Computed values

We ran r2SCAN+rVV10 on NbO (110) (Pm-3m) with a TiTe2 (0001) (P-3m1) overlayer and found that its interfacial work of separation is 0.96 J/m2, its shortest interatomic distance across the interface is 2.81 angstrom and its ΔΦ (film relative to the substrate) is 2.50 eV.
We ran r2SCAN+rVV10 on InN (0001)A (P63mc) with a MoTe2 (0001) (P63/mmc) overlayer and found that its interfacial work of separation is 0.88 J/m2 and its shortest interatomic distance across the interface is 1.99 angstrom.